crystal & space group & case & functional & remark & result \\
\hline
SnSiGe2 & No. 160 & - & DFT-PBEsol & - & N(E) within ~0.2 eV of EF 0.056 states/eV per atom \\
L12 NiAu3 & Pm-3m & - & r2SCAN+SOC & doubtful & N(E) within ~0.2 eV of EF 0.615 states/eV per atom \\
CaZn2Si2 & I4/mmm & - & v2-sregTM & - & N(E) within ~0.2 eV of EF 0.204 states/eV per atom \\
PtRh2Cu & No. 139 & on the lattice of IrRh2Pt & DFT (r2SCAN) & - & N(E) within ~0.2 eV of EF 1.094 states/eV per atom; ⟨vF⟩ 2.692 10⁵ m/s; unscreened plasma energy averaged over polarisation directions 4.446 eV; ωp (basal plane) 5.010 eV; intraband plasma frequency ωp (E ∥ c) 3.017 eV; direction-averaged ρλ 9.786 10⁻¹⁶ Ω m² \\
Pt4MoW & No. 123 & +2.4% uniaxial strain along [001] & PBEsol+SOC & - & N(E) within ~0.2 eV of EF 0.670 states/eV per atom \\
RbAgAlF6 & C2 & - & hybrid DFT (HSE06) & doubtful: the average over energy may be far from the value at the Fermi level itself, and can even change the other way & N(E) within ~0.2 eV of EF 0.546 states/eV per atom \\
NiCo2FeN & No. 123 & - & r2SCAN+rVV10 & - & N(E) within ~0.2 eV of EF 0.628 states/eV per atom; spin polarization ratio near the Fermi energy -66.36 %; largest atomic spin magnetic moment 2.755 μB \\
HfGe & No. 225 & - & rMS-RPBEl & - & N(E) within ~0.2 eV of EF 0.267 states/eV per atom; ⟨vF⟩ 5.029 10⁵ m/s \\
CaSrN4 & No. 5 & - & hybrid DFT (HSE06) & - & N(E) within ~0.2 eV of EF 0.368 states/eV per atom \\
AuNiHfTi & No. 99 & - & DFT (r2SCAN) & - & N(E) within ~0.2 eV of EF 0.639 states/eV per atom; ⟨vF⟩ 3.390 10⁵ m/s; unscreened plasma energy averaged over polarisation directions 3.914 eV; ωp (basal plane) 4.187 eV; intraband plasma frequency ωp (E ∥ c) 3.301 eV; direction-averaged ρλ 13.16 10⁻¹⁶ Ω m² \\
L12 Rh3Ta & No. 221 & -3.6% uniaxial strain along [110] & r2SCAN+SOC & - & N(E) within ~0.2 eV of EF 0.487 states/eV per atom; ⟨vF⟩ 5.581 10⁵ m/s; energy relative to the unstrained structure 29.31 meV atom⁻¹; uniaxial stress σ (positive in tension) -18.87 GPa \\
GaV5 & No. 65 & on the lattice of V5Si & DFT (LDA) & - & N(E) within ~0.2 eV of EF 1.040 states/eV per atom \\